Simulation summary

The reaction [C6H13S]* + Hf(NMe2)4 → NMe2* + [C6H13S]Hf(NMe2)3 (Hf(NMe2)4 = tetrakis(dimethylamido)hafnium) at a full inhibitor layer of hexanethiol (bound by HexSH → C6H13S* + ½ H2; 6.1 per nm²) on bare Cu(111) (1.48 nm² cell, gas at 10 Pa) was studied in transition-state theory on rev-vdW-DF2//r2SCAN+rVV10 (remark: not checked against measurements; a surface atom is drawn up, over an unknown barrier; an inhibitor lifts off the surface, over an unknown barrier; from a constrained structure, not a true saddle; with estimated vibrations), where its Arrhenius activation energy of the reaction from the adsorbed state at 250 °C equals 3.37 eV, its log10 of the first-order rate constant for reaction of the adsorbed species, in s⁻¹, at 250 °C equals -22.6 and its log10 of the reaction probability per surface collision at 250 °C equals -39.0.
The reaction O-H* + MoCl5 → O-MoCl4* + HCl at a full inhibitor layer of aniline (bound by aniline + OH* → C6H6N* + H2O; 2.7 per nm²), less one molecule per cell, on OH-terminated a-MoO3 (4.1 OH/nm²) as a model for molybdenum native oxide (1.46 nm² cell, gas at 10 Pa) was studied in transition-state theory on r2SCAN+rVV10 (remark: not checked against measurements; from a constrained structure, not a true saddle; one patch of a glass that a learned potential made; the constraint may raise the top; with estimated vibrations), where its Arrhenius activation energy of the reaction from the adsorbed state at 400 °C equals 1.07 eV, its lg(A/s⁻¹) for the forward reaction of the adsorbed reactant, T = 400 °C equals 13.2, its log10 of the first-order rate constant for reaction of the adsorbed species, in s⁻¹, at 400 °C equals 5.2, its log10(k_−1/s⁻¹) for the reverse step at 400 °C equals 9.8 and its log10 of the reaction probability per surface collision at 400 °C equals -0.1.
Within transition-state theory on HSE06-D3(BJ)//r2SCAN+rVV10, the reaction O-H* + MoCl5 → O-MoCl4* + HCl at a full inhibitor layer of (dimethylamino)trimethylsilane (bound by SiMe3(NMe2) + H* → SiC3H9* + C2H7N; 2.0 per nm²) on β-Si3N4(0001) with 6.0 OH and 6.0 NH per nm² (1.50 nm² cell, gas at 10 Pa) (remark: not checked against measurements; from a constrained structure, not a true saddle; the slab has a lower form; with estimated vibrations) is found to have an Arrhenius activation energy of the reaction from the adsorbed state at 400 °C of 1.81 eV, a log10 of the first-order rate constant for reaction of the adsorbed species, in s⁻¹, at 400 °C of -1.4 and a log10 of the reaction probability per surface collision at 400 °C of -14.7.
The reaction [C4H10O3Si]H* + Ru(EtCp)2 → [C4H10O3Si]Ru(EtCp)* + EtCpH (Ru(EtCp)2 = bis(ethylcyclopentadienyl)ruthenium) at a full inhibitor layer of butyltrihydroxysilane (bound by Si(nBu)(OH)3 → SiC4H11O3* + H*; 2.8 per nm²), less one molecule per cell, on methyl-terminated amorphous SiO2 with residual OH (2.8 Si-CH3 and 1.4 OH per nm²), a model of SiOCH (1.45 nm² cell, gas at 10 Pa) was studied in transition-state theory on HSE06-D3(BJ)//r2SCAN+rVV10 (remark: not checked against measurements; an unconfirmed saddle; one patch of a glass that a learned potential made; the slab may have a lower form; with estimated vibrations), where its Arrhenius activation energy of the reaction from the adsorbed state at 250 °C equals 2.01 eV, its log10 of the first-order rate constant for reaction of the adsorbed species, in s⁻¹, at 250 °C equals -6.4, its log10(k_−1/s⁻¹) for the reverse step at 250 °C equals 9.6 and its log10 of the reaction probability per surface collision at 250 °C equals -16.9.
Within transition-state theory on r2SCAN+rVV10, the reaction O-H* + hexyne → O-(hexyne·H)* (hexyne = 3-hexyne) on amorphous TiO2 surface with an OH density of 4.1 nm⁻² (1.46 nm² cell, gas at 10 Pa) (remark: this method missed its lab check on sticking probabilities; one patch of a glass that a learned potential made; the saddle may be that of another motion) is found to have an Arrhenius activation energy of the reaction from the adsorbed state at 250 °C of 0.98 eV, a lg(A/s⁻¹) for the forward reaction of the adsorbed reactant, T = 250 °C of 11.6, a log10 of the first-order rate constant for reaction of the adsorbed species, in s⁻¹, at 250 °C of 2.1, a log10(k_−1/s⁻¹) for the reverse step at 250 °C of 1.4 and a log10(r_fwd / s⁻¹) per site at 250 °C, reverse reaction neglected of -2.5.
Within transition-state theory on rev-vdW-DF2//r2SCAN+rVV10, the reaction O-H* + MoCp2H2 → O-MoH2(C5H5)* + CpH (MoCp2H2 = bis(cyclopentadienyl)dihydridomolybdenum) at a full inhibitor layer of bis(dimethylamino)dimethylsilane (bound by SiMe2(NMe2)2 + H* → SiC4H12N* + C2H7N; 1.8 per nm²), less one molecule per cell, on amorphous Al2O3 surface with an OH density of 7.2 nm⁻² (1.11 nm² cell, gas at 10 Pa) (remark: not checked against measurements; one patch of a glass that a learned potential made; the slab has a lower form; with estimated vibrations) is found to have an Arrhenius activation energy of the reaction from the adsorbed state at 250 °C of 1.79 eV, a log10 of the first-order rate constant for reaction of the adsorbed species, in s⁻¹, at 250 °C of -5.7, a log10(k_−1/s⁻¹) for the reverse step at 250 °C of 8.3 and a log10 of the reaction probability per surface collision at 250 °C of -14.0.
The reaction phenol → OPh* + H* (by O-H scission) on clean Mo(110) (1.12 nm² cell, gas at 10 Pa) was studied in transition-state theory on optB88-vdW//r2SCAN+rVV10 (remark: r2SCAN+rVV10 missed its lab check on sticking probabilities), where its Arrhenius activation energy of the reaction from the adsorbed state at 250 °C equals 0.21 eV, its log10 of the first-order rate constant for reaction of the adsorbed species, in s⁻¹, at 250 °C equals 10.8, its log10(k_−1/s⁻¹) for the reverse step at 250 °C equals -0.9 and its log10 of the reaction probability per surface collision at 250 °C equals 0.0.
The reaction O-H* + MoF6 → O-MoF5* + HF on model native oxide of W: a-WO3, 4.1 OH nm⁻² (1.46 nm² cell, gas at 10 Pa) was studied in transition-state theory on r2SCAN+rVV10 (remark: this method missed its lab check on sticking probabilities; an upper limit; one patch of a glass that a learned potential made; with estimated vibrations), where its Arrhenius activation energy of the reaction from the adsorbed state at 250 °C equals 0.77 eV, its lg(A/s⁻¹) for the forward reaction of the adsorbed reactant, T = 250 °C equals 10.8, its log10 of the first-order rate constant for reaction of the adsorbed species, in s⁻¹, at 250 °C equals 3.4 and its log10 of the reaction probability per surface collision at 250 °C equals -7.9.
The reaction Ru(dmbd)(CO)3 → Ru(dmbd)(CO)2* + CO* (Ru(dmbd)(CO)3 = tricarbonyl(2,3-dimethylbutadiene)ruthenium) at a full inhibitor layer of butylphosphonic acid (bound by BuPO3H2 → PC4H10O3* + ½ H2; 5.7 per nm²) on clean Ru(0001) (1.57 nm² cell, gas at 10 Pa) was studied in transition-state theory on optB88-vdW//r2SCAN+rVV10 (remark: not checked against measurements; a surface atom is drawn up, over an unknown barrier; from a constrained structure, not a true saddle; includes a rearrangement of the surface; other bonds change too; the reference layer relaxed to a lower form; the top may be a constrained point on the way into the layer; with estimated vibrations), where its Arrhenius activation energy of the reaction from the adsorbed state at 250 °C equals 5.69 eV, its log10 of the first-order rate constant for reaction of the adsorbed species, in s⁻¹, at 250 °C equals -43.1 and its log10 of the reaction probability per surface collision at 250 °C equals -55.0.
The reaction [C4H9S]* + Ru(tmm)(CO)3 → [C4H9S]Ru(tmm)(CO)2* + CO (Ru(tmm)(CO)3 = tricarbonyl(trimethylenemethane)ruthenium) at a full inhibitor layer of butanethiol (bound by BuSH + OH* → C4H9S* + H2O; 3.8 per nm²) on model Ru native oxide: disordered RuO2 overlayer on Ru(0001), 3.8 OH per nm² (1.57 nm² cell, gas at 10 Pa) was studied in transition-state theory on optB88-vdW//r2SCAN+rVV10 (remark: not checked against measurements; its electronic state is in doubt; one patch of a glass that a learned potential made; with estimated vibrations), where its Arrhenius activation energy of the reaction from the adsorbed state at 250 °C equals 1.78 eV, its log10 of the first-order rate constant for reaction of the adsorbed species, in s⁻¹, at 250 °C equals -4.7, its log10(k_−1/s⁻¹) for the reverse step at 250 °C equals 11.8 and its log10 of the reaction probability per surface collision at 250 °C equals -15.7.
Within transition-state theory on r2SCAN+rVV10, the reaction Ru(tmm)(CO)3 → Ru(tmm)(CO)2* + CO* (Ru(tmm)(CO)3 = tricarbonyl(trimethylenemethane)ruthenium) at a full inhibitor layer of ethanol (bound by EtOH → C2H5O* + ½ H2; 6.7 per nm²) on bare TiN(100) (1.78 nm² cell, gas at 10 Pa) (remark: not checked against measurements; its electronic state is in doubt; with estimated vibrations) is found to have an Arrhenius activation energy of the reaction from the adsorbed state at 250 °C of 2.30 eV, a lg(A/s⁻¹) for the forward reaction of the adsorbed reactant, T = 250 °C of 11.3, a log10 of the first-order rate constant for reaction of the adsorbed species, in s⁻¹, at 250 °C of -10.9 and a log10(r_fwd / s⁻¹) per site at 250 °C, reverse reaction neglected of -21.4.
Within transition-state theory on rev-vdW-DF2//r2SCAN+rVV10, the reaction HfCp(NMe2)3 → C11H22HfN3* + H* (by C-H scission; HfCp(NMe2)3 = (cyclopentadienyl)tris(dimethylamido)hafnium) at a full inhibitor layer of trimethylamine (bound by NMe3 → C3H8N* + ½ H2; 3.4 per nm²), less one molecule per cell, on clean W(110) (1.48 nm² cell, gas at 10 Pa) (remark: not checked against measurements; with estimated vibrations) is found to have an Arrhenius activation energy of the reaction from the adsorbed state at 250 °C of 0.78 eV, a log10 of the first-order rate constant for reaction of the adsorbed species, in s⁻¹, at 250 °C of 0.7, a log10(k_−1/s⁻¹) for the reverse step at 250 °C of 6.8 and a log10 of the reaction probability per surface collision at 250 °C of -10.6.
Within transition-state theory on HSE06-D3(BJ)//r2SCAN+rVV10, the reaction O-H* + Ru(tmm)(CO)3 → O-Ru(CO)3(tmm·H)* (Ru(tmm)(CO)3 = tricarbonyl(trimethylenemethane)ruthenium) at a full inhibitor layer of trimethoxy(propyl)silane (bound by Si(nPr)(OMe)3 + H* → SiC5H13O2* + CH4O; 2.5 per nm²), less one molecule per cell, on amorphous HfO2 surface with an OH density of 6.7 nm⁻² (1.19 nm² cell, gas at 10 Pa) (remark: not checked against measurements; one patch of a glass that a learned potential made; with estimated vibrations) is found to have an Arrhenius activation energy of the reaction from the adsorbed state at 250 °C of 1.62 eV, a log10 of the first-order rate constant for reaction of the adsorbed species, in s⁻¹, at 250 °C of -3.7 and a log10 of the reaction probability per surface collision at 250 °C of -15.1.
Within transition-state theory on rev-vdW-DF2//r2SCAN+rVV10, the reaction Ru(tmm)(CO)3 → Ru(tmm)(CO)2* + CO (Ru(tmm)(CO)3 = tricarbonyl(trimethylenemethane)ruthenium) at a full inhibitor layer of (dimethylamino)trimethylsilane (bound by SiMe3(NMe2) + H* → SiC3H9* + C2H7N; 3.4 per nm²), less one molecule per cell, on amorphous InGaZnO4 surface with an OH density of 6.9 nm⁻² (1.16 nm² cell, gas at 10 Pa) (remark: not checked against measurements; from a constrained structure, not a true saddle; one patch of a glass that a learned potential made; the slab has a lower form; with estimated vibrations) is found to have an Arrhenius activation energy of the reaction from the adsorbed state at 250 °C of 2.50 eV, a log10 of the first-order rate constant for reaction of the adsorbed species, in s⁻¹, at 250 °C of -11.0, a log10(k_−1/s⁻¹) for the reverse step at 250 °C of 10.8 and a log10 of the reaction probability per surface collision at 250 °C of -25.1.
The reaction Ru(tmm)(CO)3 → Ru(tmm)(CO)2* + CO (Ru(tmm)(CO)3 = tricarbonyl(trimethylenemethane)ruthenium) at a full inhibitor layer of butanethiol (bound by BuSH + OH* → C4H9S* + H2O; 5.6 per nm²), less one molecule per cell, on Cu2O(100) with 5.6 bridging OH per nm² (a model of copper's native oxide) (1.43 nm² cell, gas at 10 Pa) was studied in transition-state theory on r2SCAN+rVV10 (remark: not checked against measurements; from a constrained structure, not a true saddle; with estimated vibrations), where its Arrhenius activation energy of the reaction from the adsorbed state at 250 °C equals 3.75 eV, its lg(A/s⁻¹) for the forward reaction of the adsorbed reactant, T = 250 °C equals 12.4, its log10 of the first-order rate constant for reaction of the adsorbed species, in s⁻¹, at 250 °C equals -23.8 and its log10 of the reaction probability per surface collision at 250 °C equals -37.2.
The reaction NH2* + BuSH → SBu* + NH3 (BuSH = butanethiol) on (3 NH2 + 1 NH3) per 4 top Al atoms on AlN(0001) (1.00 nm² cell, gas at 10 Pa) was studied in transition-state theory on r2SCAN+rVV10 (remark: this method missed its lab check on sticking probabilities; the polar slab has an unscreened field; the saddle may be that of another motion), where its Arrhenius activation energy of the reaction from the adsorbed state at 250 °C equals 2.03 eV, its lg(A/s⁻¹) for the forward reaction of the adsorbed reactant, T = 250 °C equals 13.0, its log10 of the first-order rate constant for reaction of the adsorbed species, in s⁻¹, at 250 °C equals -6.6, its log10(k_−1/s⁻¹) for the reverse step at 250 °C equals -3.0 and its log10 of the reaction probability per surface collision at 250 °C equals -19.4.
The reaction O-H* + Hf(NMe2)4 → O-Hf(NMe2)3* + HNMe2 (Hf(NMe2)4 = tetrakis(dimethylamido)hafnium) at a full inhibitor layer of (dimethylamino)trimethylsilane (bound by SiMe3(NMe2) + H* → SiC3H9* + C2H7N; 3.0 per nm²), less one molecule per cell, on hydroxylated m-ZrO2(-111) surface (4.5 bridging OH/nm²) (1.33 nm² cell, gas at 10 Pa) was studied in transition-state theory on r2SCAN+rVV10 (remark: not checked against measurements; with estimated vibrations), where its Arrhenius activation energy of the reaction from the adsorbed state at 250 °C equals 0.45 eV, its lg(A/s⁻¹) for the forward reaction of the adsorbed reactant, T = 250 °C equals 13.1, its log10 of the first-order rate constant for reaction of the adsorbed species, in s⁻¹, at 250 °C equals 8.7, its log10(k_−1/s⁻¹) for the reverse step at 250 °C equals 9.0 and its log10 of the reaction probability per surface collision at 250 °C equals -6.5.